We ran r2SCAN+rVV10 on the reaction Hf(NEtMe)4 → C12H31HfN4* + H* (by C-H scission; Hf(NEtMe)4 = tetrakis(ethylmethylamido)hafnium) at a full inhibitor layer of acetylacetone (enol) (bound by Hacac → C5H7O2* + ½ H2; 2.7 per nm²) on bare W(110) (1.48 nm² cell) (remark: not checked against measurements) and found that its transition-state energy (relative to the separated reactants) is 1.18 eV, its activation barrier (from the adsorbed state) is 2.08 eV and its shift of the transition-state energy by the inhibitor (inhibited less uninhibited surface, each at its best site) is 4.59 eV.

We ran PBE0-D3(BJ) on r2SCAN+rVV10 geometries on the reaction Si-O + NH3 → Si-NH2 + H-O of one molecule with one Si-O bond in amorphous SiO2 of ordinary density, built by bond switching (at one 1.61 Å bond picked as typical, with the attacked Si bonded to 4 O, and the leaving O to 2 Si at an angle of 146° to the bond) (remark: barely checked against measurements; the glass is a bond-switching model; probably about 0.2 eV too low, to judge by coupled cluster on molecules) and found that its transition-state energy (relative to the free gas and the empty glass) is 1.85 eV.

When the reaction [C2H2N3]* + MoO2Cl2 → Cl* + [C2H2N3]MoO2Cl at a full inhibitor layer of 1,2,4-triazole (bound by triazole + NH2* → C2H2N3* + NH3; 3.4 per nm²) on amorphous Si3N4 surface with 4.3 NH2 nm⁻² and 4.3 NH nm⁻² (1.16 nm² surface unit cell) is calculated with r2SCAN+rVV10 (remark: not checked against measurements; an unconfirmed saddle; its edge-sharing tetrahedra may be unusually reactive; one patch of a glass that a learned potential made; the slab has a lower form), the transition-state energy (relative to the separated reactants) is 0.57 eV and the activation barrier (from the adsorbed state) is 1.84 eV.

When the reaction [C2H3O2]* + HfCp2Cl2 → Cl* + [C2H3O2]Hf(C5H5)2Cl* (HfCp2Cl2 = dichlorobis(cyclopentadienyl)hafnium) at a full inhibitor layer of acetic acid (bound by AcOH + OH* → C2H3O2* + H2O; 6.7 per nm²) on amorphous HfO2 film surface with an areal OH density of 6.7/nm² (1.19 nm² surface unit cell) is calculated with rev-vdW-DF2//r2SCAN+rVV10 (remark: not checked against measurements; a higher saddle may lie on the way; an unconfirmed saddle; one patch of a glass that a learned potential made), the transition-state energy (relative to the separated reactants) is 0.53 eV and the activation barrier (from the adsorbed state) is 1.36 eV.

When the reaction Si-O + NH3 → Si-NH2 + H-O of one molecule with one Si-O bond in organosilicate glass (SiCOH) with one methyl group to three Si (modelled as Si30C10O55H30) (at one 1.62 Å bond picked for a low transition state, with the attacked Si bonded to 4 O, and the leaving O to 2 Si at an angle of 122° to the bond) is calculated with rev-vdW-DF2 on r2SCAN+rVV10 geometries (remark: barely checked against measurements; the glass is a bond-switching model; probably about 0.2 eV too low, to judge by coupled cluster on molecules), the transition-state energy (relative to the free gas and the empty glass) is 0.76 eV.

When the reaction RuO4 → RuO4* (between the inhibitors) at a full inhibitor layer of benzotriazole (bound by benzotriazole → C6H4N3* + ½ H2; 4.7 per nm²), less one molecule per cell, on clean (111) facet of Cu (1.48 nm² surface unit cell) is calculated with rev-vdW-DF2//r2SCAN+rVV10 (remark: not checked against measurements; the inhibitors move aside, over an unknown barrier; the top may be a constrained point on the way into the layer), the transition-state energy (relative to the separated reactants) is -0.24 eV.

We ran rev-vdW-DF2//r2SCAN+rVV10 on the reaction Ru(tmm)(CO)3 → C7H5O3Ru* + H* (by C-H scission; Ru(tmm)(CO)3 = tricarbonyl(trimethylenemethane)ruthenium) on bare Ru(0001) (1.01 nm² cell) (remark: r2SCAN+rVV10 missed its lab check on barriers) and found that its transition-state energy (relative to the separated reactants) is -3.03 eV.

We ran optB88-vdW//r2SCAN+rVV10 on the reaction O-H* + MoO2Cl2 → O-MoO2Cl* + HCl on TiN(111) with a full monolayer of O at the next-layer N lattice sites and 1/3 ML H bonded to O (0.93 nm² surface unit cell) (remark: r2SCAN+rVV10 missed its lab check on barriers; the path was followed in a higher electronic state) and found that its transition-state energy (relative to the separated reactants) is -0.36 eV.

We ran optB88-vdW//r2SCAN+rVV10 on the reaction O-H* + MoOCl4 → O-MoOCl3* + HCl at a full inhibitor layer of acetylacetone (enol) (bound by Hacac + OH* → C5H7O2* + H2O; 3.6 per nm²) on amorphous Al2O3 film surface with an areal OH density of 7.2/nm² (1.11 nm² surface unit cell) (remark: not checked against measurements; from a constrained structure, not a true saddle; one patch of a glass that a learned potential made; the slab has a lower form) and found that its transition-state energy (relative to the separated reactants) is 1.01 eV and its shift of the transition-state energy by the inhibitor (inhibited less uninhibited surface, each at its best site) is 2.21 eV.

We ran r2SCAN on r2SCAN+rVV10 geometries on the reaction Si-Si + HF → Si-F + H-Si of one molecule with one Si-Si bond in amorphous SiOₓ with x = 1.5 (modelled as Si44O66) (lowest found in a search over such bonds) (remark: barely checked against measurements; the glass is a bond-switching model; probably about 0.2 eV too low, to judge by coupled cluster on molecules) and found that its transition-state energy (relative to the free gas and the empty glass) is 0.68 eV.

When the reaction [C4H12NSi]H* + MoO2Cl2 → [C4H12NSi]MoO2Cl* + HCl at a full inhibitor layer of bis(dimethylamino)dimethylsilane (bound by SiMe2(NMe2)2 + 2 H* → SiC4H13N* + C2H7N; 2.0 per nm²) on model native oxide of W: a-WO3, 4.1 OH nm⁻² (1.46 nm² surface unit cell) is calculated with ωB97M-V//r2SCAN+rVV10 (remark: not checked against measurements; from a constrained structure, not a true saddle; one patch of a glass that a learned potential made; other bonds change too; the reference layer relaxed to a lower form), the transition-state energy (relative to the separated reactants) is 0.18 eV and the activation barrier (from the adsorbed state) is 1.10 eV.

When the reaction Si-N + H2O → Si-OH + H-N of one molecule with one Si-N bond in a-SiBCN (8 at.% H, Si28B24N54C8H10 supercell) (at one representative 1.74 Å Si–N bond, attacked Si coordinated by 4 N, leaving N by 1 B and 2 Si at 116° and 121° to that bond) is calculated with r2SCAN+rVV10 (remark: barely checked against measurements; the glass is a bond-switching model; other bonds change too; this glass's gap and easiest reactions may be those of defects; probably about 0.2 eV too low, to judge by coupled cluster on molecules; the attacked bond doesn't fully break), the transition-state energy (relative to the free gas and the empty glass) is 1.26 eV and the activation barrier (from the molecule's lowest state beside the bond) is 1.15 eV.

When the reaction NH3(g) → NH2* + H* (dissociative adsorption; NH2 goes to the Ga atom and H to the N atom) at two bonded surface atoms (bare Ga and bare N) on clean GaN(10-10), with one In atom in the nearest like top site that isn't bonded to the site (1.32 nm² cell) is calculated with rev-vdW-DF2//r2SCAN+rVV10 (remark: r2SCAN+rVV10 missed its lab check on barriers), the transition-state energy (relative to the separated reactants) is -0.63 eV and the reverse barrier is 1.77 eV.

When the reaction Si-C + CH3OH → Si-OCH3 + H-C of one molecule with one Si-C bond in hydrogenated amorphous silicon carbonitride (a-SiCN:H, 39 at.% H, Si36N22C28H54 cell) (one site picked for a low-lying TS, d(Si–C) = 1.92 Å, attacked Si bound to 2 N + 2 C, leaving C to 1 H + 3 Si, ∠Si–C–X = 93°, 102°, 146°) is calculated with PBE0-D3(BJ) on r2SCAN+rVV10 geometries (remark: barely checked against measurements; the glass is a bond-switching model; probably about 0.2 eV too low, to judge by coupled cluster on molecules), the transition-state energy (relative to the free gas and the empty glass) is 0.40 eV and the activation barrier (from the molecule's lowest state beside the bond) is 0.97 eV.

When the reaction S-S + HF → S-F + H-S of one molecule with one S-S bond in GeS2 in non-crystalline form (at one 2.05 Å bond picked for a low transition state and as typical, with the attacked S bonded to 1 S and 1 Ge, and the leaving S to 1 S and 1 Ge at an angle of 100° to the bond) is calculated with PBE0-D3(BJ) on r2SCAN+rVV10 geometries (remark: barely checked against measurements; a learned potential made the glass; other bonds change too; probably about 0.2 eV too low, to judge by coupled cluster on molecules; the highest of 2 saddles; a higher saddle may lie on the way), the transition-state energy (relative to the free gas and the empty glass) is 2.40 eV and the activation barrier (from the molecule's lowest state beside the bond) is 2.68 eV.

When the reaction [C4H7O]* + Mo(cht)(CO)3 → [C4H7O]Mo(cht)(CO)2* + CO (Mo(cht)(CO)3 = tricarbonyl(cycloheptatriene)molybdenum) at a full inhibitor layer of butanal (bound by butanal → C4H7O* + ½ H2; 5.9 per nm²) on bare Mo(110) (1.54 nm² cell) is calculated with optB88-vdW//r2SCAN+rVV10 (remark: not checked against measurements; from a constrained structure, not a true saddle), the transition-state energy (relative to the separated reactants) is 3.21 eV and the activation barrier (from the adsorbed state) is 3.92 eV.

We ran rev-vdW-DF2//r2SCAN+rVV10 on the reaction [C5H14NSi]* + Hf(NMe2)4 → NMe2* + [C5H14NSi]Hf(NMe2)3* (Hf(NMe2)4 = tetrakis(dimethylamido)hafnium) at a full inhibitor layer of (dimethylamino)trimethylsilane (bound by SiMe3(NMe2) → SiC5H14N* + ½ H2; 1.8 per nm²) on clean (111) facet of Pt (1.67 nm² surface unit cell) (remark: not checked against measurements) and found that its transition-state energy (relative to the separated reactants) is 1.13 eV, its activation barrier (from the adsorbed state) is 1.75 eV and its reaction energy (from the separated reactants to the adsorbed products) is 0.49 eV.

When the reaction Si-O + H2O → Si-OH + H-O of one molecule with one Si-O bond in OH-containing amorphous SiO2 (OH/Si molar ratio 1/6, cell composition Si36O75H6) (scission of a representative 1.61 Å bond, with 4 O around the attacked silicon and 2 Si subtending 171° at the leaving oxygen) is calculated with PBE0-D3(BJ) on r2SCAN+rVV10 geometries (remark: barely checked against measurements; the glass is a bond-switching model; probably about 0.2 eV too low, to judge by coupled cluster on molecules), the transition-state energy (relative to the free gas and the empty glass) is 1.25 eV and the activation barrier (from the molecule's lowest state beside the bond) is 1.57 eV.

When the reaction Si-C + NH3 → Si-NH2 + H-C of one molecule with one Si-C bond in hydrogenated amorphous silicon carbonitride (SiCN:H) with 21% H (modelled as Si46N32C26H28) (at one 1.9 Å bond picked as typical, with the attacked Si bonded to 2 N and 2 C, and the leaving C to 2 H and 2 Si at angles of 107°, 110° and 112° to the bond) is calculated with PBE0-D3(BJ) on r2SCAN+rVV10 geometries (remark: barely checked against measurements; the glass is a bond-switching model; this glass's gap and easiest reactions may be those of defects; probably about 0.2 eV too low, to judge by coupled cluster on molecules; the highest of 2 saddles; a higher saddle may lie on the way), the transition-state energy (relative to the free gas and the empty glass) is 2.29 eV.

When the reaction Si-O + CH3OH → Si-OCH3 + H-O of one molecule with one Si-O bond in organosilica glass (SiCOH) with Si:CH3 = 3:2 (model composition Si27C18O45H54) (scission of a representative 1.62 Å bond, with 4 O around the attacked silicon and 2 Si subtending 139° at the leaving oxygen) is calculated with r2SCAN on r2SCAN+rVV10 geometries (remark: barely checked against measurements; the glass is a bond-switching model; probably about 0.2 eV too low, to judge by coupled cluster on molecules), the transition-state energy (relative to the free gas and the empty glass) is 1.67 eV and the activation barrier (from the molecule's lowest state beside the bond) is 1.90 eV.

We ran r2SCAN+rVV10 on the reaction MoCl5 → MoCl4* + Cl* at a full inhibitor layer of aniline (bound by aniline + OH* → C6H6N* + H2O; 2.3 per nm²), less one molecule per cell, on hydroxylated monoclinic ZrO2(-111), with 4.5 bridging OH per nm² (1.33 nm² cell) (remark: not checked against measurements) and found that its transition-state energy (relative to the separated reactants) is -2.17 eV, its activation barrier (from the adsorbed state) is 0.53 eV, its shift of the transition-state energy by the inhibitor (inhibited less uninhibited surface, each at its best site) is 0.77 eV and its reaction energy (from the separated reactants to the adsorbed products) is -2.60 eV.

We ran r2SCAN+rVV10 on the reaction O-H* + Hf(NMe2)4 → O-Hf(NMe2)3* + HNMe2 (with further changes of bonds; Hf(NMe2)4 = tetrakis(dimethylamido)hafnium) on amorphous Si2N2O with 1.7 NH2, 3.4 OH and 3.4 NH per nm² (1.18 nm² cell) (remark: this method missed its lab check on barriers; its edge-sharing tetrahedra may be unusually reactive; one patch of a glass that a learned potential made; the slab has a lower form) and found that its transition-state energy (relative to the separated reactants) is -1.49 eV and its largest barrier from a minimum on the path itself is 0.23 eV.

When the reaction Si-O + HF → Si-F + H-O of one molecule with one Si-O bond in methylated silica glass (SiCOH) with equal numbers of methyl groups and Si atoms (simulation cell Si22C22O33H66) (a single typical 1.63 Å bond between the attacked Si (bound to 3 O, 1 C) and the leaving O (bound to 2 Si, bond angle 133°)) is calculated with rev-vdW-DF2 on r2SCAN+rVV10 geometries (remark: barely checked against measurements; the glass is a bond-switching model; probably about 0.2 eV too low, to judge by coupled cluster on molecules), the transition-state energy (relative to the free gas and the empty glass) is 0.88 eV and the activation barrier (from the molecule's lowest state beside the bond) is 1.12 eV.

When the reaction O-H* + HfCpCl3 → O-HfCl3* + CpH (HfCpCl3 = trichloro(cyclopentadienyl)hafnium) on OH-covered Cu2O(100) (5.6 bridging OH per nm²), a model for native Cu oxide (1.43 nm² surface unit cell) is calculated with rev-vdW-DF2//r2SCAN+rVV10 (remark: r2SCAN+rVV10 missed its lab check on barriers), the transition-state energy (relative to the separated reactants) is -0.06 eV.

When the reaction [C4H9S]* + HfCl4 → Cl* + [C4H9S]HfCl3 at a full inhibitor layer of butanethiol (bound by BuSH → C4H9S* + H*; 4.4 per nm²), less one molecule per cell, on bare NiSi(010), in the setting Pnma, whose b is the shortest axis (1.13 nm² cell) is calculated with r2SCAN+rVV10 (remark: not checked against measurements; from a constrained structure, not a true saddle; the reference layer relaxed to a lower form; the slab has a lower form), the transition-state energy (relative to the separated reactants) is -0.92 eV and the activation barrier (from the adsorbed state) is 0.48 eV.

We ran r2SCAN+rVV10 on the reaction NH3(g) → NH2* + H* (dissociative adsorption; NH2 goes to the Ga atom and H to the N atom) at two bonded surface atoms (bare Ga and bare N) on bare Al0.5Ga0.5N(10-10) surface (surface cell area 1.27 nm²) (remark: this method missed its lab check on barriers; one random arrangement of the alloy) and found that its transition-state energy (relative to the separated reactants) is -0.82 eV and its reverse barrier is 1.26 eV.